MACE-MPA-0 (machine-learned potential) predicts that Hf4PdPtNi2Si4 [No. 6] has a volume of 17 Å³/atom.
r²SCAN predicts that Cs2FeF6 [No. 164] (AFM, alternating (0001) planes) has a computed band gap of 0.0 eV.
PBEsol+DMFT gives Co3Au3Sn2 [No. 6] a largest lasting moment of a d shell in the paramagnet of 0.679 μB, a largest instantaneous moment of a d shell of 1.511 μB and a mass enhancement of the quasiparticles of 2.127.
r²SCAN gives BaCaCu2As2 [No. 164] a formation energy of -0.9 eV/atom.
optPBE-vdW gives Ta7Mo [No. 123] a volume of 18 Å³/atom.
GGA-PBEsol gives SnGe5Se3TeS2 [No. 8] a lattice constant a of 13.53 Å, a lattice constant b of 3.963 Å, a lattice constant c of 11.37 Å, a density of 5.598 g/cm³, a mean distance to the nearest neighbour of 2.623 Å and a β of the conventional cell of 117.6 °.
HSE gives CuZnS2O8 [No. 12] (+1.5% isotropic strain within the (001) plane) a volume of 12 Å³/atom.
r²SCAN gives Ga2Si2O7 [No. 12] (-1.2% [001] uniaxial strain) a lattice constant a of 6.268 Å, a lattice constant b of 8.143 Å, a lattice constant c of 4.613 Å, a density of 4.481 g/cm³, a mean distance to the nearest neighbour of 1.675 Å and a shortest distance from Si to its first shell of neighbours of 1.586 Å.
r²SCAN+D3(BJ) predicts that C7H5As [No. 7] has a mean distance from the As site to its 2 nearest neighbours of 1.843 Å.
MGGAC predicts that Ba2PtFeZn6 [Fm-3m] (at 8 GPa) has a density of states within about 0.2 eV of the Fermi level of 0.440 states/eV per atom.
PET-OMat-S (machine-learned potential) predicts that In2Hf3N4 [No. 164] has a formation energy of -0.5 eV/atom.
EAM (force field) predicts that Fe3PtNi12 [No. 123] has a lowest optical phonon at the zone centre (negative if imaginary) of 73.73 cm⁻¹.
r²SCAN predicts that Hf3Ta3Si4 [No. 38] has a lattice constant a of 3.641 Å, a lattice constant b of 9.592 Å, a lattice constant c of 9.539 Å, a density of 11.87 g/cm³, a mean distance to the nearest neighbour of 2.550 Å and a shortest distance from Ta to its first shell of neighbours of 2.614 Å.
PET-OMat-S (machine-learned potential) gives Hf8V3CrIr4 [No. 221] a shear modulus (Hill average) of 65.79 GPa, a Young's modulus (Hill average) of 175.0 GPa, an elastic constant C11 of 259.0 GPa, an elastic constant C12 of 127.5 GPa, an elastic constant C44 of 65.83 GPa and a Poisson's ratio (Hill average) of 0.330.
LDA predicts that LiCd2GaTe4 [No. 82] has a volume of 31 Å³/atom.
HSE predicts that KScHfTiO6 [F-43m] has an electron effective mass of 0.74 m_e.
GGA-PBEsol predicts that PdNi4 [No. 12] has a magnetic moment of 0.6 μB/atom.
v2-sregTM gives HgSnBi2 [No. 221] a density of states within about 0.4 eV of the Fermi level of 0.541 states/eV per atom.
MACE-MPA-0 (machine-learned potential) predicts that EuCoZn3 [No. 221] (pressure: 15 GPa) has a volume of 17 Å³/atom.
HSE gives Ni4Cu3 [No. 139] (+1.5% isotropic strain within the (001) plane) a magnetic moment of 0.4 μB/atom.
HSE06+D3(BJ) predicts that WMo2NbSe8 [P3m1] has a volume of 19 Å³/atom.
HSE06+D3(BJ) predicts that Sn2ZrSeTe5 [P3m1] (remark: doubtful: it includes the strain energy of another functional's geometry) has a formation energy of -0.5 eV/atom.
HSE gives TiFe2Zn [No. 123] (at the lattice parameters of TiFe2Cd) (remark: doubtful) a density of states within about 0.2 eV of the Fermi level of 0.395 states/eV per atom, a spin polarisation near the Fermi level of -23.94 % and a largest spin moment on one atom of 3.134 μB.
HSE06+D3 gives C6H6S6 [No. 14] (pressure: 6 GPa) a longest distance from C to its first shell of neighbours of 1.092 Å and a change in volume of -22.54 %.